First-principles data

When one CH4 molecule in amorphous SiO2 (at one cell's lowest site, centred 3.24 Å from the nearest atom of the undisturbed glass, closest contact H to O 2.65 Å, at rest) is calculated with r2SCAN+rVV10 (remark: a learned potential made the glass), the harmonic wavenumber of the guest with the glass held still (highest mode) is 3140 cm-1, the harmonic wavenumber of the guest with the glass held still (2nd highest mode) is 3140 cm-1, the harmonic wavenumber of the guest with the glass held still (3rd highest mode) is 3130 cm-1, the harmonic wavenumber of the guest with the glass held still (4th highest mode) is 3010 cm-1, the harmonic wavenumber of the guest with the glass held still (5th highest mode) is 1540 cm-1 and the harmonic wavenumber of the guest with the glass held still (6th highest mode) is 1540 cm-1.